Task: estimate the DFT-PBEsol result for InGa2As3 (space group I-4m2).
Answer: lowest optical-branch frequency at the BZ center (negative for an imaginary mode) 54.91 cm⁻¹, κl,avg (300 K) 16.99 W/(m K), lattice thermal conductivity κ⊥ (normal to c) at 300 K 18.28 W/(m K), lattice thermal conductivity parallel to c (300 K) 14.40 W/(m K) and mean phonon thermal conductivity κph at 300 K, excluding phonon-isotope scattering 17.12 W/(m K)

Task: estimate the hybrid DFT (HSE06) result for CrB-type ZrSi (biaxial ε∥ = +1%, (010) plane).
Answer: computed bandgap energy 0.00 eV
In the lab, unstrained ZrSi (phase not stated) shows a band gap of 0 eV (metallic, no gap).

Task: estimate the MACE-MPA-0 (machine-learned potential) result for intermetallic La2NiPtBi2 (space group P-4m2).
Answer: maximum zone-centre phonon frequency ω_max of the modelled cell 134.0 cm⁻¹ and mixing energy relative to LaNiBi and LaPtBi in the F-43m structure 7.812 meV per atom

Q: What does DFT (r2SCAN) give for ordered PbS0.25Se0.5Te0.25 (space group P2/m) (biaxial ε∥ = +0.8%, (001) plane)?
A: The strain energy Es is 0.834 meV per atom and the mean biaxial stress (tension positive) is 0.556 GPa.